Simulation summary

According to r2SCAN+rVV10, the reaction O-H* + SiH(NMe2)3 → O-SiH(NMe2)2* + HNMe2 (SiH(NMe2)3 = tris(dimethylamino)silane) at a full inhibitor layer of (dimethylamino)trimethylsilane (bound by SiMe3(NMe2) + H* → SiC3H9* + C2H7N; 0.7 per nm²) on SiOCH, modeled as methylated amorphous SiO2 with 2.8 Si-CH3 and 1.4 OH per nm² (1.45 nm² cell) (remark: not checked against measurements; one patch of a glass that a learned potential made; the slab may have a lower form) has a ΔE‡ relative to the separated reactants of 1.26 eV, an activation energy Ea referenced to the adsorbed state of 2.00 eV, a ΔETS, inhibited minus uninhibited surface, each at its best site of 1.62 eV, an energy of the adsorbed products relative to the separated reactants of -0.59 eV and a ΔE, separated reactants → separated products of -0.36 eV.

At the r2SCAN+rVV10 level, the reaction Hf(NMe2)4 → C8H23HfN4* + H* (by C-H scission; Hf(NMe2)4 = tetrakis(dimethylamido)hafnium) at a full inhibitor layer of dichlorodimethylsilane (bound by SiMe2Cl2 → SiC2H6* + 2 Cl*; 2.0 per nm²) on bare W(110) (1.48 nm² cell) (remark: not checked against measurements; the inhibitors move aside, over an unknown barrier) shows a ΔE‡ relative to the separated reactants of -0.33 eV, an activation energy Ea referenced to the adsorbed state of 0.53 eV, a ΔETS, inhibited minus uninhibited surface, each at its best site of 3.29 eV and an energy of the adsorbed products relative to the separated reactants of -0.99 eV.

According to optB88-vdW//r2SCAN+rVV10, the reaction [C7H5O2]* + Ru(tmm)(CO)3 → [C7H5O2]Ru(tmm)(CO)2* + CO (Ru(tmm)(CO)3 = tricarbonyl(trimethylenemethane)ruthenium) at a full inhibitor layer of benzoic acid (bound by PhCOOH → C7H5O2* + ½ H2; 5.6 per nm²), less one molecule per cell, on bare TiN(100) (1.78 nm² cell) (remark: not checked against measurements; from a constrained structure, not a true saddle) has a ΔE‡ relative to the separated reactants of 6.82 eV and an activation energy Ea referenced to the adsorbed state of 7.33 eV.

According to rev-vdW-DF2//r2SCAN+rVV10, the reaction [C4H11O3Si]H* + HfCl4 → [C4H11O3Si]HfCl3* + HCl at a full inhibitor layer of butyltrihydroxysilane (bound by Si(nBu)(OH)3 → SiC4H11O3* + ½ H2; 5.1 per nm²) on clean Ru(0001) (1.57 nm² cell) (remark: not checked against measurements) has a ΔE‡ relative to the separated reactants of 1.11 eV, an activation energy Ea referenced to the adsorbed state of 1.43 eV, an energy of the adsorbed products relative to the separated reactants of 1.07 eV and a ΔE, separated reactants → separated products of 0.91 eV.

According to rev-vdW-DF2//r2SCAN+rVV10, the reaction Al(iBu)3 → Al(iBu)2* + iBu* (Al(iBu)3 = triisobutylaluminium) at a full inhibitor layer of aniline (bound by aniline → C6H6N* + ½ H2; 5.4 per nm²), less one molecule per cell, on bare Cu(111) (1.48 nm² cell) (remark: not checked against measurements; a surface atom is drawn up, over an unknown barrier; from a constrained structure, not a true saddle) has a ΔE‡ relative to the separated reactants of 1.71 eV, an activation energy Ea referenced to the adsorbed state of 2.34 eV and a ΔETS, inhibited minus uninhibited surface, each at its best site of 2.88 eV.

According to HSE06-D3(BJ)//r2SCAN+rVV10, the reaction O-H* + Hf(NO3)4 → O-Hf(NO3)3* + HNO3 at a full inhibitor layer of bis(dimethylamino)dimethylsilane (bound by SiMe2(NMe2)2 + H* → SiC4H12N* + C2H7N; 1.7 per nm²) on amorphous HfO2 surface bearing 6.7 OH groups per nm² (1.19 nm² cell) (remark: not checked against measurements; an unconfirmed saddle; one patch of a glass that a learned potential made) has a ΔE‡ relative to the separated reactants of -0.84 eV and a ΔETS, inhibited minus uninhibited surface, each at its best site of 0.65 eV.

At the ωB97M-V//r2SCAN+rVV10 level, the reaction [C8H11O2Si]* + Mo(CO)6 → [C8H11O2Si]Mo(CO)5* + CO at a full inhibitor layer of trimethoxy(phenyl)silane (bound by SiPh(OMe)3 + H* → SiC8H11O2* + CH4O; 1.8 per nm²) on amorphous Al2O3 surface bearing 7.2 OH groups per nm² (1.11 nm² cell) (remark: not checked against measurements; one patch of a glass that a learned potential made; the slab has a lower form) shows a ΔE‡ relative to the separated reactants of 0.55 eV, an activation energy Ea referenced to the adsorbed state of 1.27 eV, an energy of the adsorbed products relative to the separated reactants of 0.01 eV and a ΔE, separated reactants → separated products of 0.10 eV.

At the optB88-vdW//r2SCAN+rVV10 level, the reaction Mo(C6H6)2 → C12H11Mo* + H* (by C-H scission, on the surface's metal atoms) on distorted cubic TaN(100), bare (1.54 nm² cell) (remark: r2SCAN+rVV10 missed its lab check on barriers; a structure isn't fully relaxed; its electronic state is in doubt; the ideal slab's distortion is peculiar to this cell; the saddle may be that of another motion) shows a ΔE‡ relative to the separated reactants of 0.56 eV.

According to r2SCAN+rVV10, the reaction MoCl5 → MoCl4* + Cl* at a full inhibitor layer of pinacolborane (bound by HBpin → BC6H12O2* + ½ H2; 2.6 per nm²) on clean Mo(110) (1.54 nm² cell) (remark: not checked against measurements; the top may be a constrained point on the way into the layer) has a ΔE‡ relative to the separated reactants of -0.99 eV.

At the rev-vdW-DF2//r2SCAN+rVV10 level, the reaction [C4H9S]* + MoO2Cl2 → Cl* + [C4H9S]MoO2Cl at a full inhibitor layer of butanethiol (bound by BuSH + NH2* → C4H9S* + NH3; 3.4 per nm²) on Si(100)-(2×1) with one Si–NH2 and one Si–H per dimer and all Si–NH2 sites along the same edge of the row (1.18 nm² cell) (remark: not checked against measurements; an unconfirmed saddle) shows a ΔE‡ relative to the separated reactants of 0.82 eV and an activation energy Ea referenced to the adsorbed state of 1.16 eV.